{"compound": "cobalt tin sulfide (Co₃Sn₂S₂)", "space_group": "R3̄m, #166", "system": "(0001) face, terminated by half a plane of Sn over S", "method": "r2SCAN", "tensile surface stress τ averaged over in-plane directions [N/m]": 2.0}
{"compound": "In₂GeS₄(201) slab", "space_group": "C2/m, #12", "system": "terminated by S over S and In", "method": "r2SCAN", "tensile surface stress τ averaged over in-plane directions [N/m]": -0.4}